{"compound": "ordered Sc₀.₅Ga₀.₂₅Al₀.₂₅N", "space_group": "#6", "system": "gallium-site boron (B_Ga), sublattice concentration 1/4", "method": "HSE", "length of lattice vector a [Å]": 4.449, "cell parameter along the b axis [Å]": 3.239, "unit-cell edge length c [Å]": 6.692, "average distance from the impurity site to the 4 nearest atoms [Å]": 1.669, "relative change in volume per atom [%]": -3.873}